Compound, Case, Functional, Remark, Adsorption energy (negative values indicate binding) [eV], Shift in adsorption energy vs. the clean surface (positive if weaker) [eV]
CH3 adsorbed on Ir(211) precovered with 8.2 CH3 per nm², 1.09 nm² cell, r2SCAN+rVV10//rev-vdW-DF2, the same calculation in rev-vdW-DF2 missed its lab check on clean surfaces, -1.38, 1.35